| Crystal | Case | Theory | Remark | Result |
|---|---|---|---|---|
| *CH3NC(CH3)N → *CH3NC(CH2)N + *H on NiAl(100) (Al-terminated) | - | rev-vdW-DF2 | this method missed its lab check | forward activation barrier from the adsorbed reactant 1.11 eV |
| reaction Pt(CH3)3(Cp)* → Pt(CH3)2(Cp)* + CH3* on Si-terminated PtSi(011) (axes b < a < c) precovered with 3.8 N(CH3)2 per nm² | 1.58 nm² cell | RPBE//rev-vdW-DF2 | the reactant is unbound in this method, so this means little | forward activation barrier from the adsorbed reactant 1.52 eV |
| (CH3)2NNH2* → CH3N(CH2)NH2* + H* on Ru(0001) at a p-cymene precoverage of 0.6 nm⁻² | 1.59 nm² cell, cymene: p-cymene | r2SCAN+rVV10//rev-vdW-DF2 | the same calculation in rev-vdW-DF2 missed its lab check on clean surfaces' barriers | forward activation barrier from the adsorbed reactant 0.63 eV |
| the reaction Rh(hfac)(CO)2* → Rh(CO)2* + hfac* on Rh(111) precovered with 11.4 Al per nm² | 1.57 nm² cell, hfac: hexafluoroacetylacetonate | r2SCAN+rVV10//rev-vdW-DF2 | the same calculation in rev-vdW-DF2 missed its lab check on clean surfaces' barriers; the surface itself rearranges; it may split as it lands; the layer has a lower arrangement that the search missed; the search may have missed a lower arrangement of the layer; the slab's lower magnetic state isn't used | forward activation barrier from the adsorbed reactant 0.52 eV |
| CH2C(CH2)NCHCH* dissociation to CH2C(CH2)N* and C2H2* on the mixed Ni/Si termination of NiSi(010) (b < a < c setting) | - | RPBE//rev-vdW-DF2 | - | forward activation barrier from the adsorbed reactant 0.85 eV |
| the reaction MoBr4* → MoBr3* + Br* on Si-terminated tetragonal MoSi2(112) precovered with 6.5 CH3 per nm² | 1.24 nm² cell | rev-vdW-DF2 | this method missed its lab check on clean surfaces' barriers; the surface itself rearranges; the layer rearranges into a higher form than its reference, and a lower one may exist; an adsorbed state may be short-lived; the layer has a lower arrangement that the search missed; may include a further rebuilding of the surface | forward activation barrier from the adsorbed reactant 0.72 eV |
| the reaction Ir(C2H4)(acac)* → Ir(C2H4)* + acac* on Ir(100) | acac: acetylacetonate | r2SCAN+rVV10//rev-vdW-DF2 | the same calculation in rev-vdW-DF2 missed its lab check; the saddle is mainly another motion than the bond's breaking | forward activation barrier from the adsorbed reactant 0.28 eV |
| CHCCHCHC* dissociation into CHCCH* + CHC* on the nitrogen-terminated (10-11) surface of ε-TaN | - | RPBE//rev-vdW-DF2 | the barrier may be far too high, as the path may not begin at the reactant's lowest pose | forward activation barrier from the adsorbed reactant 1.11 eV |
| transfer of one H atom from adsorbed cyclo[CH2CHCHCHCHCH] to the Pt(111) surface to leave adsorbed C6H6 | - | r2SCAN+rVV10//rev-vdW-DF2 | the same calculation in rev-vdW-DF2 missed its lab check | forward activation barrier from the adsorbed reactant 0.65 eV |
| *Al(CH3)3Cl → *Al(CH3)3 + *Cl on Ni2Al3(10-11) (Al-terminated) | - | optB88-vdW//rev-vdW-DF2 | the same calculation in rev-vdW-DF2 missed its lab check; the saddle has no imaginary mode on a rigid slab; an earlier saddle may be higher | forward activation barrier from the adsorbed reactant 0.23 eV |
| reaction H2* → 2 H* on Si-terminated NiSi2(111) precovered with 15.6 Si per nm² | 1.15 nm² cell | r2SCAN+rVV10//rev-vdW-DF2 | the same calculation in rev-vdW-DF2 missed its lab check on clean surfaces' barriers | forward activation barrier from the adsorbed reactant 0.98 eV; reverse activation barrier from the separately adsorbed products 1.31 eV; ETS − E(gas-phase reactant) 0.94 eV; change in apparent activation energy relative to the clean surface, both measured from the gas phase 0.20 eV |
| the reaction HCOOH* → CHOH* + O* on Mo(110) precovered with 2.7 N(CH3)2 per nm² | 1.12 nm² cell | rev-vdW-DF2 | this method missed its lab check on clean surfaces' barriers; the barrier may be too high, as the path starts above the reactants' lowest state | forward activation barrier from the adsorbed reactant 0.34 eV; reverse activation barrier from the separately adsorbed products 1.66 eV; change in apparent activation energy relative to the clean surface, both measured from the gas phase 0.09 eV |